DFT results

PdTeICl (P-1) / rev-vdW-DF2 / formation energy: -0.4 eV per atom
La3CoZn (Pmc2_1) / DFT-r2SCAN / formation energy: -0.1 eV per atom
Mg2RhSi (P6_3/mmc) / DFT-r2SCAN / formation energy: -0.6 eV per atom
Tl2Cd2TeO6 (C2/m) / DFT-HSE06 / formation energy: -1.0 eV per atom